Cs1 H1 (Cmcm, No. 63) by r²SCAN+rVV10 shifted to the HSE06 gap => direct-transition absorption onset at α = 1 × 10⁴ cm⁻¹ 3.59 eV, calculated E_onset − Eg 0.13 eV, direct-transition absorption onset at α = 10 × 10⁴ cm⁻¹ 4.08 eV, optical absorption coefficient for vertical transitions at a wavelength of 589 nm 0.00 per μm, photovoltaic efficiency limit of a 0.5 μm film from direct optical transitions 0.9 %
C10H16O5 (P21) by r²SCAN+rVV10 shifted to the HSE06 gap => direct-transition absorption onset at α = 1 × 10⁴ cm⁻¹ 5.88 eV, calculated E_onset − Eg 0.01 eV, direct-transition absorption onset at α = 10 × 10⁴ cm⁻¹ 5.89 eV, optical absorption coefficient for vertical transitions at a wavelength of 589 nm 0.00 per μm, photovoltaic efficiency limit of a 0.5 μm film from direct optical transitions 0.0 %
C10H19Br2N3 (P21) by r²SCAN+rVV10 shifted to the HSE06 gap => direct-transition absorption onset at α = 1 × 10⁴ cm⁻¹ 4.19 eV, calculated E_onset − Eg 0.02 eV, direct-transition absorption onset at α = 10 × 10⁴ cm⁻¹ 4.33 eV, optical absorption coefficient for vertical transitions at a wavelength of 589 nm 0.00 per μm, photovoltaic efficiency limit of a 0.5 μm film from direct optical transitions 0.0 %
Al1 H1 O4 Sr3 (I4/mcm, No. 140) by r²SCAN shifted to the HSE06 gap => direct-transition absorption onset at α = 1 × 10⁴ cm⁻¹ 6.17 eV, calculated E_onset − Eg 0.12 eV, direct-transition absorption onset at α = 10 × 10⁴ cm⁻¹ 6.58 eV, optical absorption coefficient for vertical transitions at a wavelength of 589 nm 0.00 per μm, photovoltaic efficiency limit of a 0.5 μm film from direct optical transitions 0.0 %
B2 Ca1 O6 Pb1 (R-3, No. 148) by r²SCAN shifted to the HSE06 gap => direct-transition absorption onset at α = 1 × 10⁴ cm⁻¹ 4.19 eV, calculated E_onset − Eg 0.56 eV, direct-transition absorption onset at α = 10 × 10⁴ cm⁻¹ 4.49 eV, optical absorption coefficient for vertical transitions at a wavelength of 589 nm 0.00 per μm, photovoltaic efficiency limit of a 0.5 μm film from direct optical transitions 0.0 %
Ba4 Ca1 O15 Zr5 (I-42m, No. 121) by r²SCAN shifted to the HSE06 gap => direct-transition absorption onset at α = 1 × 10⁴ cm⁻¹ 5.12 eV, calculated E_onset − Eg 0.26 eV, direct-transition absorption onset at α = 10 × 10⁴ cm⁻¹ 5.57 eV, optical absorption coefficient for vertical transitions at a wavelength of 589 nm 0.00 per μm, photovoltaic efficiency limit of a 0.5 μm film from direct optical transitions 0.0 %
Br8 Cd1 Cs3 Na3 (R-3m, No. 166) by r²SCAN+rVV10 shifted to the HSE06 gap => direct-transition absorption onset at α = 1 × 10⁴ cm⁻¹ 4.57 eV, calculated E_onset − Eg 0.09 eV, direct-transition absorption onset at α = 10 × 10⁴ cm⁻¹ 5.40 eV, optical absorption coefficient for vertical transitions at a wavelength of 589 nm 0.00 per μm, photovoltaic efficiency limit of a 0.5 μm film from direct optical transitions 0.0 %
Br5 Cs2 F1 Pa1 (I4mm, No. 107) by r²SCAN+rVV10 shifted to the HSE06 gap => direct-transition absorption onset at α = 1 × 10⁴ cm⁻¹ 4.42 eV, calculated E_onset − Eg 1.10 eV, direct-transition absorption onset at α = 10 × 10⁴ cm⁻¹ 6.39 eV, optical absorption coefficient for vertical transitions at a wavelength of 589 nm 0.00 per μm, photovoltaic efficiency limit of a 0.5 μm film from direct optical transitions 0.1 %
Ag1 Al1 Ba1 F6 (P312, No. 149) by r²SCAN shifted to the HSE06 gap => direct-transition absorption onset at α = 1 × 10⁴ cm⁻¹ 6.44 eV, calculated E_onset − Eg 1.37 eV, direct-transition absorption onset at α = 10 × 10⁴ cm⁻¹ 8.30 eV, optical absorption coefficient for vertical transitions at a wavelength of 589 nm 0.00 per μm, photovoltaic efficiency limit of a 0.5 μm film from direct optical transitions 0.0 %
Ac2 Ca1 O6 Pb1 (P2_1/c, No. 14) by r²SCAN shifted to the HSE06 gap => direct-transition absorption onset at α = 1 × 10⁴ cm⁻¹ 4.27 eV, calculated E_onset − Eg 0.45 eV, direct-transition absorption onset at α = 10 × 10⁴ cm⁻¹ 4.50 eV, optical absorption coefficient for vertical transitions at a wavelength of 589 nm 0.00 per μm, photovoltaic efficiency limit of a 0.5 μm film from direct optical transitions 0.0 %
K3Tl2AgCl6 (C2/m) by r²SCAN+rVV10 shifted to the HSE06 gap => direct-transition absorption onset at α = 1 × 10⁴ cm⁻¹ 4.80 eV, calculated E_onset − Eg 0.13 eV, direct-transition absorption onset at α = 10 × 10⁴ cm⁻¹ 5.28 eV, optical absorption coefficient for vertical transitions at a wavelength of 589 nm 0.00 per μm, photovoltaic efficiency limit of a 0.5 μm film from direct optical transitions 0.0 %
Li3GaF6 (Pna21) by r²SCAN shifted to the HSE06 gap => direct-transition absorption onset at α = 1 × 10⁴ cm⁻¹ 9.43 eV, calculated E_onset − Eg 0.13 eV, direct-transition absorption onset at α = 10 × 10⁴ cm⁻¹ 9.81 eV, optical absorption coefficient for vertical transitions at a wavelength of 589 nm 0.00 per μm, photovoltaic efficiency limit of a 0.5 μm film from direct optical transitions 0.0 %
Cl4 Li1 Pb1 Tl1 (P2_1/m, No. 11) by r²SCAN+rVV10 shifted to the HSE06 gap => direct-transition absorption onset at α = 1 × 10⁴ cm⁻¹ 4.62 eV, calculated E_onset − Eg 0.13 eV, direct-transition absorption onset at α = 10 × 10⁴ cm⁻¹ 4.90 eV, optical absorption coefficient for vertical transitions at a wavelength of 589 nm 0.00 per μm, photovoltaic efficiency limit of a 0.5 μm film from direct optical transitions 0.0 %
Br8 K2 Pb3 (C2/m, No. 12) by r²SCAN+rVV10 shifted to the HSE06 gap => direct-transition absorption onset at α = 1 × 10⁴ cm⁻¹ 4.16 eV, calculated E_onset − Eg 0.32 eV, direct-transition absorption onset at α = 10 × 10⁴ cm⁻¹ 4.70 eV, optical absorption coefficient for vertical transitions at a wavelength of 589 nm 0.00 per μm, photovoltaic efficiency limit of a 0.5 μm film from direct optical transitions 0.0 %
Al6 Mg1 O10 (Cm, No. 8) by r²SCAN shifted to the HSE06 gap => direct-transition absorption onset at α = 1 × 10⁴ cm⁻¹ 6.35 eV, calculated E_onset − Eg 2.50 eV, direct-transition absorption onset at α = 10 × 10⁴ cm⁻¹ 7.85 eV, optical absorption coefficient for vertical transitions at a wavelength of 589 nm 0.00 per μm, photovoltaic efficiency limit of a 0.5 μm film from direct optical transitions 0.0 %
H2 O3 Sr2 (P-3m1, No. 164) by r²SCAN+rVV10 shifted to the HSE06 gap => direct-transition absorption onset at α = 1 × 10⁴ cm⁻¹ 5.09 eV, calculated E_onset − Eg 0.02 eV, direct-transition absorption onset at α = 10 × 10⁴ cm⁻¹ 6.16 eV, optical absorption coefficient for vertical transitions at a wavelength of 589 nm 0.00 per μm, photovoltaic efficiency limit of a 0.5 μm film from direct optical transitions 0.0 %
Cs2CoSiO4 (Cmc21) by r²SCAN+U shifted to the HSE06 gap => direct-transition absorption onset at α = 1 × 10⁴ cm⁻¹ 4.57 eV, calculated E_onset − Eg 0.15 eV, direct-transition absorption onset at α = 10 × 10⁴ cm⁻¹ 5.29 eV, optical absorption coefficient for vertical transitions at a wavelength of 589 nm 0.00 per μm, photovoltaic efficiency limit of a 0.5 μm film from direct optical transitions 0.0 %
La1 Li1 O3 Sr1 (Pnma, No. 62) by r²SCAN shifted to the HSE06 gap => direct-transition absorption onset at α = 1 × 10⁴ cm⁻¹ 5.13 eV, calculated E_onset − Eg 0.29 eV, direct-transition absorption onset at α = 10 × 10⁴ cm⁻¹ 5.62 eV, optical absorption coefficient for vertical transitions at a wavelength of 589 nm 0.00 per μm, photovoltaic efficiency limit of a 0.5 μm film from direct optical transitions 0.0 %
C7H5Cl3O (P2_1/c, No. 14) by r²SCAN+rVV10 shifted to the HSE06 gap => direct-transition absorption onset at α = 1 × 10⁴ cm⁻¹ 4.95 eV, calculated E_onset − Eg 0.00 eV, direct-transition absorption onset at α = 10 × 10⁴ cm⁻¹ 5.01 eV, optical absorption coefficient for vertical transitions at a wavelength of 589 nm 0.00 per μm, photovoltaic efficiency limit of a 0.5 μm film from direct optical transitions 0.0 %
ScHBrCl (P-6m2) by r²SCAN+rVV10 shifted to the HSE06 gap => direct-transition absorption onset at α = 1 × 10⁴ cm⁻¹ 3.67 eV, calculated E_onset − Eg 0.01 eV, direct-transition absorption onset at α = 10 × 10⁴ cm⁻¹ 4.09 eV, optical absorption coefficient for vertical transitions at a wavelength of 589 nm 0.00 per μm, photovoltaic efficiency limit of a 0.5 μm film from direct optical transitions 0.5 %
Cd1 Cl1 F2 Tl1 (P4mm, No. 99) by r²SCAN+rVV10 shifted to the HSE06 gap => direct-transition absorption onset at α = 1 × 10⁴ cm⁻¹ 4.56 eV, calculated E_onset − Eg 0.90 eV, direct-transition absorption onset at α = 10 × 10⁴ cm⁻¹ 5.04 eV, optical absorption coefficient for vertical transitions at a wavelength of 589 nm 0.00 per μm, photovoltaic efficiency limit of a 0.5 μm film from direct optical transitions 0.0 %
Ba2 Cl7 Sc1 (P2_1/c, No. 14) by r²SCAN+rVV10 shifted to the HSE06 gap => direct-transition absorption onset at α = 1 × 10⁴ cm⁻¹ 5.32 eV, calculated E_onset − Eg 0.19 eV, direct-transition absorption onset at α = 10 × 10⁴ cm⁻¹ 5.67 eV, optical absorption coefficient for vertical transitions at a wavelength of 589 nm 0.00 per μm, photovoltaic efficiency limit of a 0.5 μm film from direct optical transitions 0.0 %
Al1 Ba1 S4 Y1 (P2_1/m, No. 11) by r²SCAN+rVV10 shifted to the HSE06 gap => direct-transition absorption onset at α = 1 × 10⁴ cm⁻¹ 3.82 eV, calculated E_onset − Eg 1.09 eV, direct-transition absorption onset at α = 10 × 10⁴ cm⁻¹ 4.29 eV, optical absorption coefficient for vertical transitions at a wavelength of 589 nm 0.00 per μm, photovoltaic efficiency limit of a 0.5 μm film from direct optical transitions 0.7 %
beta1-K2ThF6 by r²SCAN shifted to the HSE06 gap => direct-transition absorption onset at α = 1 × 10⁴ cm⁻¹ 8.99 eV, calculated E_onset − Eg 0.07 eV, direct-transition absorption onset at α = 10 × 10⁴ cm⁻¹ 9.11 eV, optical absorption coefficient for vertical transitions at a wavelength of 589 nm 0.00 per μm, photovoltaic efficiency limit of a 0.5 μm film from direct optical transitions 0.0 %